When Bi<sub>2</sub>TeSe<sub>5</sub> (space group P-1, triclinic) is calculated with r²SCAN+rVV10, the E<sub>f</sub> is -0.27 eV/atom.